Calculated properties

crystal, symmetry, method, remark, ΔHf [eV atom⁻¹]
rhombohedral HfGaS2, "R-3m, no. 166", DFT-HSE06, doubtful: it includes the strain energy of another functional's geometry, -1.12